Calculated properties

GGA-PBEsol predicts that the barium tin titanium oxide Ba2SnTiO6 (space group Fm-3m) (-3% uniaxial strain along [110], other dimensions held) (remark: doubtful) has a hole conductivity effective mass (directional harmonic mean) of 1.032 m0 and a strain energy E_s of 12.71 meV/atom. r²SCAN gives zinc blende scandium nitride (remark: doubtful) a hole conductivity effective mass (directional harmonic mean) of 1.751 m0. GGA-PBEsol gives the cadmium mercury zinc sulfide CdHg2ZnS4 (space group Amm2) (remark: doubtful: the gap is so narrow that the bands may be inverted) a hole conductivity effective mass (directional harmonic mean) of 0.109 m0. GLLB-SC predicts that the magnesium cadmium oxide Mg3CdO4 (space group Pm-3m) (-1% biaxial strain in the (001) plane) (remark: doubtful) has a hole conductivity effective mass (directional harmonic mean) of 0.786 m0. GGA-PBE predicts that the yttrium lutetium oxide Y3LuO6 (space group R3) (+1.2% biaxial strain in the (0001) plane) (remark: doubtful) has a hole conductivity effective mass (directional harmonic mean) of 1.479 m0. GLLB-SC gives InGa3P2As2 (space group Pmm2) (+1% biaxial strain in the (001) plane) a hole conductivity effective mass (directional harmonic mean) of 0.163 m0. PBE+D3(BJ) gives WMoS4 (space group P-6m2) (+1.5% biaxial strain in the (0001) plane) a hole conductivity effective mass (directional harmonic mean) of 0.619 m0, a strain energy E_s of 6.927 meV/atom and a mean in-plane stress (negative in compression) of 4.153 GPa. PW91 predicts that AlNbO4 (space group P21/c) (at 9 GPa) has a hole conductivity effective mass (directional harmonic mean) of 1.601 m0. GGA-PBEsol gives LaB2O4Cl (space group P-1) (at 8 GPa) (remark: doubtful) a hole conductivity effective mass (directional harmonic mean) of 1.943 m0. r²SCAN predicts that the barium aluminum titanium oxide BaAl2TiO6 (space group R32) has a hole conductivity effective mass (directional harmonic mean) of 1.004 m0. GLLB-SC gives SnGe3Se2S2 (space group Pm) a hole conductivity effective mass (directional harmonic mean) of 0.425 m0. PW91 gives PbZn3Se2Te2 (space group Cm) a hole conductivity effective mass (directional harmonic mean) of 0.576 m0. LAK gives the barium palladium oxide Ba4PdO6 (space group R-3c) (+1.6% biaxial strain in the (10-10) plane) a hole conductivity effective mass (directional harmonic mean) of 1.511 m0, a strain energy E_s of 3.668 meV/atom and a mean in-plane stress (negative in compression) of 2.220 GPa. GLLB-SC predicts that H2O (space group P42nm) (+3.6% uniaxial strain along [001], other dimensions held) (remark: doubtful) has a hole conductivity effective mass (directional harmonic mean) of 2.350 m0. GGA-PBEsol gives the lead mercury zinc sulfide PbHg2Zn2S5 (space group Imm2) (on the lattice of CdHg2Zn2S5) a hole conductivity effective mass (directional harmonic mean) of 5.162 m0. GGA-PBEsol predicts that B3 aluminum arsenide (+1.5% uniaxial strain along [111]) has a hole conductivity effective mass (directional harmonic mean) of 0.229 m0, a strain energy E_s of 1.948 meV/atom and a σ (uniaxial, tension positive) of 1.857 GPa. SCAN gives cesium silver bismuth bromide (space group Fm-3m) a hole conductivity effective mass (directional harmonic mean) of 0.363 m0. GLLB-SC gives a two-dimensional structure of GeBiSbTe4 (+3% biaxial strain in its plane) a hole conductivity effective mass (directional harmonic mean) of 0.605 m0. GGA-PBE predicts that the scandium aluminum gallium nitride Sc2Al3GaN6 (space group P4mm) has a hole conductivity effective mass (directional harmonic mean) of 0.306 m0. GLLB-SC gives the cadmium zinc sulfide CdZnS2 (space group P-4m2) (+2% uniaxial strain along [110]) a hole conductivity effective mass (directional harmonic mean) of 0.395 m0. GLLB-SC predicts that alpha-cristobalite-like CO2 (space group P41212) has a hole conductivity effective mass (directional harmonic mean) of 1.655 m0. GGA-PBEsol predicts that H2HgSiO4 (space group Pm) has a hole conductivity effective mass (directional harmonic mean) of 1.293 m0. r²SCAN predicts that the lead titanium tin oxide Pb2TiSnO6 (space group P4/mmm) has a hole conductivity effective mass (directional harmonic mean) of 0.515 m0. DFT-LDA gives the sodium lithium sulfide Na3LiS4 (space group P-3m1) (+2.4% biaxial strain in the (0001) plane, other dimensions held) (remark: doubtful) a hole conductivity effective mass (directional harmonic mean) of 1.143 m0.